Simulation summary

## HfSiC₂ (Pmc2₁, orthorhombic)
PET-OMat-S (machine-learned potential) results
remark: without LO-TO splitting
top optical phonon: 833 cm-1

## HfTaS2Se2 (Cm), Bi substituting for Se (next to 3 Ta), 1 in 12
optPBE-vdW results
density of states within about 0.4 eV of the Fermi level: 0.361 states/eV per atom